Calculated properties

| compound | space group | case | functional | workfunction [eV] |
|---|---|---|---|---|
| LaSnO | P4/nmm, tetragonal | (100) face, d_slab = 4.0 Å | r²SCAN | 3.35 |
| Ni₂CuIn₂ | P3m1, trigonal | (11-20) face, d_slab = 8.4 Å | PBEsol | 4.47 |
| LaRuFeP₂ | I-4m2, tetragonal | (100) face, d_slab = 7.8 Å | mTASK | 3.65 |
| Zr2IrPtSi2 | Pmn21 | (010) surface, 13.1 Å film | HSE06 | 4.95 |
| Zr₃O | R-3c, rhombohedral | (10-10) face, d_slab = 6.5 Å | PBEsol | 3.09 |
| Ca₄Mg | I4/m, tetragonal | (110) face, d_slab = 6.8 Å | HSE06 | 2.95 |
| Y₂Al₃Si₂ | C2/m, monoclinic | (001) face, d_slab = 12.9 Å | PBEsol | 3.80 |
| BaPt2GeBi | P21/m | (010) surface, 9.3 Å film | HISS+SOC | 3.56 |
| Ti₂NAs | R3m, rhombohedral | (11-20) face, d_slab = 9.4 Å | LDA | 4.26 |
| Mg₅Sc₄ | I4/mmm, tetragonal | (100) face, d_slab = 9.4 Å | HSE06 | 3.49 |
| YNiSn | P-62m, hexagonal | (10-10) face, d_slab = 18.7 Å | optPBE-vdW | 3.50 |
| Pt₄Zn₃Ga | I4/mmm, tetragonal | (100) face, d_slab = 8.0 Å | HISS | 4.73 |